Simulation summary

Formula; Space group; Case; Theory; Remark; Result
aniline adsorbed on Si(111), with one CH3 on each top Si atom; -; coverage 0.87 per nm², intact; ωB97M-V//r²SCAN+rVV10; not checked against measurements; E_ad (negative values indicate attraction to the surface) -0.48 eV
bare anatase TiO2(101); -; ordered monolayer of the thiol C11H24S (R-SH → RS* + H*, R = undecyl, H* on a surface anion), 2.58 molecules per nm², 1 per cell; rev-vdW-DF2; "not checked against measurements; protons moved, so the layer isn't quite the equation's product"; "average reaction energy per adsorbate (uncoated surface and gas as reference, negative = favourable) -1.67 eV; SAM formation energy per area vs the unfunctionalized surface and gas-phase precursor (favorable when negative) -4.3 eV/nm²"
gaseous AlMe2(OH); -; name: hydroxodimethylaluminium; binary-encounter-Bethe (BEB) theory on Hartree-Fock orbitals with an ωB97M-V threshold; not checked against measurements; "electron-impact total ionization cross section (TICS) at 10 eV 0.00602 Å²; electron-impact total ionization cross section (TICS) at 12 eV 0.296 Å²; electron-impact total ionization cross section (TICS) at 15 eV 1.10 Å²; electron-impact total ionization cross section (TICS) at 20 eV 3.59 Å²; electron-impact total ionization cross section (TICS) at 30 eV 7.05 Å²; electron-impact total ionization cross section (TICS) at 50 eV 9.88 Å²"
Sb-doped Si (Fd-3m, 7.7×10²⁰ cm⁻³, 1.56 at.% substitutional Sb); -; periodic array of neutral dopants, at the undoped r2SCAN lattice, no spin-orbit coupling; r²SCAN; the same calculation in HSE06 missed its lab check; "computed carrier-induced bandgap shift at matched electron density (undoped host, uniform neutralising background) -0.008 eV; Drude effective mass of the pure host with as many conduction electrons on a homogeneous positive background 0.361 m_e; unscreened ħω_p (undoped host, same electron count, jellium background) 1.72 eV"
bare (100) face of TiN; -; "RuO4 adsorbed on a full inhibitor layer of HCOOH (bound by HCOOH → CHO2* + ½ H2; 5.6 per nm²), less one molecule per cell,, 1.78 nm² cell"; transition-state theory on r²SCAN+rVV10; "not checked against measurements; with estimated vibrations"; "Arrhenius E_des for intact molecular desorption at 250 °C 4.74 eV; log10 of the frequency factor for molecular desorption in s⁻¹ at 250 °C 17.8; log10 of the molecular desorption rate constant in s⁻¹ at 150 °C -38.7; log10 of the molecular desorption rate constant in s⁻¹ at 250 °C -27.9; log10 of the molecular desorption rate constant in s⁻¹ at 350 °C -20.6"
*CH₃CCH₂ → *CH₂CCH₂ + *H on the Al/Rh-terminated RhAl(110) facet; -; -; optB88-vdW//rev-vdW-DF2; not checked against measurements; Δ_rE for separately adsorbed species -0.12 eV
single indium atom on the (0001) face of ruthenium; -; -; r²SCAN+rVV10; the program warned about an electronic state; E_hcp − E_fcc -0.043 eV
gas-phase dissociation SiCpH3 → SiH3 + Cp; -; -; PBE0-D3(BJ)//ωB97X-D3(BJ); not checked against measurements; bond dissociation energy (BDE) at 0 K 2.86 eV
otherwise clean GaN(11-20); -; "reaction H2(g) + CH3* → H* + CH4(g) (exchange with a surface group; the molecule's H atom bonds to the surface group's C atom, and the rest of the molecule stays on the surface) at a surface Ga atom, a neighbouring N bears H, 1.14 nm² cell"; ωB97M-V//r²SCAN+rVV10; not checked against measurements; "E_TS relative to separated reactants 1.33 eV; reverse barrier from the adsorbed products 1.41 eV"
intermetallic CaPtCd; Pnma, orthorhombic; r2SCAN structure, axes b < a < c; r²SCAN + spin-orbit coupling; -; "product of bulk resistivity and electron mean free path for current along a, with constant mean free path 20.4 ×10⁻¹⁶ Ω m²; b-axis ρ₀λ figure of merit in the constant-mean-free-path approximation 18.2 ×10⁻¹⁶ Ω m²; ρ₀λ product along c (constant mean free path approximation) 18.8 ×10⁻¹⁶ Ω m²; resistivity scaling figure of merit ρλ (constant-λ approximation, from orientation-averaged σ) 19.1 ×10⁻¹⁶ Ω m²"
bixbyite indium oxide; -; S replacing O, neutral, 1e20 defects/cm³; HSE06 (partly with r²SCAN force constants) + T-matrix and Boltzmann transport; the same calculation in r2SCAN missed its lab check; "lattice thermal conductivity (T = 300 K, boundary mean free path Λ_b = 20 nm) 3.50 W m⁻¹ K⁻¹; lattice thermal conductivity (T = 300 K, boundary mean free path Λ_b = 100 nm) 5.63 W m⁻¹ K⁻¹; lattice thermal conductivity (T = 300 K, boundary mean free path Λ_b = 1000 nm) 9.30 W m⁻¹ K⁻¹"
deprotonation of [Ni(C₃H₄N₂)(H₂O)₅]²⁺ in water to give [Ni(C₃H₄N₂)(OH)(H₂O)₄]⁺ and H⁺; -; ligand, in any protonation state: pyrazole; ωB97M-V/C-PCM//B3LYP-D4 with no outer waters and a literature proton hydration energy; the same calculation in ωB97M-V/SMD missed its lab check; −log K_a at 25 °C 7.1
a-InGaZnO₄ model prepared by cooling at 3 K/ps; -; "Ga atom (bonded to 4 O; 3.81 Å from the defect) at an O vacancy (charge 0; the missing O was bonded to 2 In and 1 Ga; nearest metals Ga at 1.5 Å, In at 1.8 Å, In at 2.4 Å, Zn at 3.2 Å and Zn at 3.2 Å)"; LAK on r²SCAN geometries; "such values missed their lab check; a learned potential made the glass"; ⁷¹Ga C_Q 22.8 MHz
electron-impact dissociative attachment of CHClI gas forming CHI and Cl⁻; -; -; r²SCAN-D4//ωB97X-D3(BJ); "not checked against measurements; a ground state's spin is unsure"; minimum energy thermochemically required for the reaction at 0 K 0.42 eV
reaction 2 MoOF4(g) + 3/2 N2H4(g) → Mo(s) + MoO2F2(g) + 3/2 N2(g) + 6 HF(g); -; -; RPBE//rev-vdW-DF2; this method missed its lab check, putting depositions too far uphill; "electronic contribution to the reaction energy 1.20 eV; free energy change of the reaction at 200 °C, 1 bar of each gas -2.47 eV; free energy change of the reaction at 300 °C, 1 bar of each gas -3.15 eV; free energy change of the reaction at 400 °C, 1 bar of each gas -3.85 eV"
amorphous HfO₂ film surface with an areal OH density of 6.7/nm²; -; reaction butanal → butanal* (bound by its C and its O), 1.19 nm² cell, gas at 10 Pa; transition-state theory on rev-vdW-DF2//r²SCAN+rVV10; "this method missed its lab check on sticking probabilities; one patch of a glass that a learned potential made; with estimated vibrations"; log10 of the surface reaction rate constant relative to the adsorbed state, k in s⁻¹, T = 250 °C 8.5